DFT results

With optB86b-vdW on r2SCAN geometries, we obtain for vacancy-mediated migration of Co in C1 Mo1 in P-6m2, hexagonal (on Mo's site, paired with a vacancy of Mo) (remark: the same calculation in r2SCAN missed its lab check) an activation energy for diffusion with a frozen-in vacancy concentration of 2.65 eV.
With optB86b-vdW on r2SCAN geometries, we obtain for vacancy-mediated migration of W in N1 V1 in P-6m2, hexagonal (on V's site, paired with a vacancy of V) (remark: the same calculation in r2SCAN missed its lab check) an activation energy for diffusion with a frozen-in vacancy concentration of 3.08 eV.
Calculations on vacancy-mediated migration of Al in C1 W2 in P-31m, trigonal (on W's site, paired with a vacancy of W) with r²SCAN (remark: this method missed its lab check) yield an activation energy for diffusion with a frozen-in vacancy concentration of 2.66 eV.
Calculations on vacancy-mediated migration of Co in C1 W1 in P-6m2, hexagonal (on C's site, paired with a vacancy of C) with optB86b-vdW on r2SCAN geometries (remark: the same calculation in r2SCAN missed its lab check) yield an activation energy for diffusion with a frozen-in vacancy concentration of 2.22 eV.
Calculations on vacancy-mediated migration of Ru in Si2 W1 in I4/mmm, tetragonal (on W's site, paired with a vacancy of W) with optB86b-vdW on r2SCAN geometries (remark: the same calculation in r2SCAN missed its lab check; may not be converged with the cell's size; an upper bound) yield an activation energy for diffusion with a frozen-in vacancy concentration of 6.25 eV.
Calculations on vacancy-mediated migration of Mg in Al3 Ti1 in I4/mmm, tetragonal (on Al's site, paired with a vacancy of Al) with PBEsol on r2SCAN geometries (remark: the same calculation in r2SCAN missed its lab check; an upper bound) yield an activation energy for diffusion with a frozen-in vacancy concentration of 0.76 eV.
Calculations on Si migration by the vacancy mechanism in Ti2AlN in P63/mmc (on Al's site, paired with a vacancy of Al) with r²SCAN (remark: this method missed its lab check) yield an activation energy for diffusion with a frozen-in vacancy concentration of 0.66 eV.
With PBEsol on r2SCAN geometries, we obtain for vacancy-mediated migration of Cu in N1 Ti1 in Fm-3m, cubic (on N's site, paired with a vacancy of N) (remark: the same calculation in r2SCAN missed its lab check) an activation energy for diffusion with a frozen-in vacancy concentration of 2.79 eV.
With r²SCAN, we obtain for Ni migration by the vacancy mechanism in Ta2N in P-31m (on Ta's site, paired with a vacancy of Ta) (remark: this method missed its lab check) an activation energy for diffusion with a frozen-in vacancy concentration of 2.94 eV.
With optB86b-vdW on r2SCAN geometries, we obtain for vacancy-mediated migration of Co in B2 Ti1 in P6/mmm, hexagonal (on Ti's site, paired with a vacancy of Ti) (remark: the same calculation in r2SCAN missed its lab check; may not be converged with the cell's size) an activation energy for diffusion with a frozen-in vacancy concentration of 4.79 eV.
With RPBE on r2SCAN geometries, we obtain for Ru migration by the vacancy mechanism in HfB2 in P6/mmm (on Hf's site, paired with a vacancy of Hf) (remark: the same calculation in r2SCAN missed its lab check; may not be converged with the cell's size; a lower path may be missing) an activation energy for diffusion with a frozen-in vacancy concentration of 4.63 eV.
With r²SCAN, we obtain for vacancy-mediated migration of Mn in Hf1 N1 in Fm-3m, cubic (on N's site, paired with a vacancy of N) (remark: this method missed its lab check) an activation energy for diffusion with a frozen-in vacancy concentration of 2.37 eV.
Calculations on vacancy-mediated migration of Sn in Al1 Ru1 in Pm-3m, cubic (on Ru's site, paired with a vacancy of Ru) with r²SCAN (remark: this method missed its lab check; may not be converged with the cell's size; an upper bound) yield an activation energy for diffusion with a frozen-in vacancy concentration of 2.18 eV.
With RPBE on r2SCAN geometries, we obtain for vacancy-mediated migration of Au in Si2 Ta1 in P6222, hexagonal (on Si's site, paired with a vacancy of Si) (remark: the same calculation in r2SCAN missed its lab check) an activation energy for diffusion with a frozen-in vacancy concentration of 0.77 eV.
Calculations on vacancy-mediated migration of Ga in Al1 Ni1 in Pm-3m, cubic (on Ni's site, paired with a vacancy of Ni) with PBEsol on r2SCAN geometries (remark: the same calculation in r2SCAN missed its lab check; an upper bound) yield an activation energy for diffusion with a frozen-in vacancy concentration of 2.64 eV.
Calculations on vacancy-mediated migration of Ru in Al1 C1 V2 in P63/mmc, hexagonal (on Al's site, paired with a vacancy of Al) with RPBE on r2SCAN geometries (remark: the same calculation in r2SCAN missed its lab check) yield an activation energy for diffusion with a frozen-in vacancy concentration of 1.09 eV.
Calculations on vacancy-mediated migration of Ni in Si2 Ti1 in Fddd, orthorhombic (on Ti's site, paired with a vacancy of Ti, axes a < b < c) with PBEsol on r2SCAN geometries (remark: the same calculation in r2SCAN missed its lab check; an upper bound; may be too low, as another hop didn't converge) yield an activation energy for diffusion with a frozen-in vacancy concentration of 3.67 eV.
With r²SCAN, we obtain for V_Ta-mediated Ni_Ta diffusion in N3 Ta4 in I4/mmm, tetragonal (an ordered alloy) (remark: this method missed its lab check) an activation energy for diffusion with a frozen-in vacancy concentration of 4.01 eV.
With optB86b-vdW on r2SCAN geometries, we obtain for vacancy-mediated migration of Mo in Al1 C1 Ti2 in P63/mmc, hexagonal (on Al's site, paired with a vacancy of Al) (remark: the same calculation in r2SCAN missed its lab check; an upper bound) an activation energy for diffusion with a frozen-in vacancy concentration of 0.71 eV.
With r²SCAN, we obtain for Ti migration by the vacancy mechanism in Mo2N in I41/amd (on Mo's site, paired with a vacancy of Mo) (remark: this method missed its lab check; the host's order may not be its lowest; the perfect host can distort, which makes this less sure; may not be converged with the cell's size; a lower path may be missing) an activation energy for diffusion with a frozen-in vacancy concentration of 2.97 eV.
Calculations on vacancy-mediated migration of Ru in C1 Nb1 in Fm-3m, cubic (on C's site, paired with a vacancy of C) with optB86b-vdW on r2SCAN geometries (remark: the same calculation in r2SCAN missed its lab check) yield an activation energy for diffusion with a frozen-in vacancy concentration of 2.39 eV.
With PBEsol on r2SCAN geometries, we obtain for vacancy-mediated migration of Ni in B2 Zr1 in P6/mmm, hexagonal (on Zr's site, paired with a vacancy of Zr) (remark: the same calculation in r2SCAN missed its lab check; may not be converged with the cell's size; an upper bound; a lower path may be missing) an activation energy for diffusion with a frozen-in vacancy concentration of 4.34 eV.
With PBEsol on r2SCAN geometries, we obtain for Cu migration by the vacancy mechanism in Ta2C in P-3m1 (on Ta's site, paired with a vacancy of Ta) (remark: the same calculation in r2SCAN missed its lab check) an activation energy for diffusion with a frozen-in vacancy concentration of 2.17 eV.
Calculations on vacancy-mediated migration of Al in Mo1 P1 in P-6m2, hexagonal (on Mo's site, paired with a vacancy of Mo) with optB86b-vdW on r2SCAN geometries (remark: the same calculation in r2SCAN missed its lab check; a structure wasn't relaxed in its final electronic state; a saddle isn't fully relaxed) yield an activation energy for diffusion with a frozen-in vacancy concentration of 3.63 eV.
Calculations on vacancy-mediated migration of Ni in C1 Ta1 in Fm-3m, cubic (on Ta's site, paired with a vacancy of Ta) with RPBE on r2SCAN geometries (remark: the same calculation in r2SCAN missed its lab check; a lower path may be missing) yield an activation energy for diffusion with a frozen-in vacancy concentration of 3.78 eV.
Calculations on vacancy-mediated migration of Al in N1 Nb1 in P-6m2, hexagonal (on N's site, paired with a vacancy of N) with r²SCAN (remark: this method missed its lab check; an upper bound) yield an activation energy for diffusion with a frozen-in vacancy concentration of 2.95 eV.
Calculations on V_N-mediated Co_N diffusion in N2 Ta1 Ti1 in I41/amd, tetragonal (an ordered alloy) with RPBE on r2SCAN geometries (remark: the same calculation in r2SCAN missed its lab check) yield an activation energy for diffusion with a frozen-in vacancy concentration of 1.92 eV.
Calculations on Cu migration by the vacancy mechanism in NiSi in Pnma (on Si's site, paired with a vacancy of Si, axes b < a < c) with optB86b-vdW on r2SCAN geometries (remark: the same calculation in r2SCAN missed its lab check) yield an activation energy for diffusion with a frozen-in vacancy concentration of 1.30 eV.
Calculations on vacancy-mediated migration of Ni in Mo1 Si2 in I4/mmm, tetragonal (on Mo's site, paired with a vacancy of Mo) with PBEsol on r2SCAN geometries (remark: the same calculation in r2SCAN missed its lab check; may not be converged with the cell's size; an upper bound) yield an activation energy for diffusion with a frozen-in vacancy concentration of 5.83 eV.
Calculations on vacancy-mediated migration of Al in N1 Nb2 in P-31m, trigonal (on Nb's site, paired with a vacancy of Nb) with PBEsol on r2SCAN geometries (remark: the same calculation in r2SCAN missed its lab check) yield an activation energy for diffusion with a frozen-in vacancy concentration of 3.00 eV.
With optB86b-vdW on r2SCAN geometries, we obtain for vacancy-mediated migration of Cu in N1 Ti2 in P42/mnm, tetragonal (on Ti's site, paired with a vacancy of Ti) (remark: the same calculation in r2SCAN missed its lab check) an activation energy for diffusion with a frozen-in vacancy concentration of 1.81 eV.
With PBEsol on r2SCAN geometries, we obtain for vacancy-mediated migration of Sn in N1 Zr1 in Fm-3m, cubic (on N's site, paired with a vacancy of N) (remark: the same calculation in r2SCAN missed its lab check) an activation energy for diffusion with a frozen-in vacancy concentration of 3.01 eV.